Formula	Space group	System	Functional	Surface energy [J m-2]
ordered Hf₀.₅Zr₀.₅N(112̄0) slab	P6̄m2	7.9 Å film	PBE	2.5
TiSi(010) slab	Cmmm	4.1 Å film	PBEsol	1.3